According to r2SCANh, tetragonal MgCdZn2S4 [I-42m, No. 121] has a calculated lowest direct bandgap of 3.25 eV, a calculated fundamental gap including spin–orbit effects of 3.22 eV, a crystal density of 3.79 g/cm³ and a formation energy with respect to competing phases of 24 meV atom⁻¹.
According to PBE0, Rb2TeO3 [C2/m] has a calculated lowest direct bandgap of 5.72 eV, a crystal density of 3.99 g/cm³ and a formation energy with respect to competing phases of 10 meV atom⁻¹.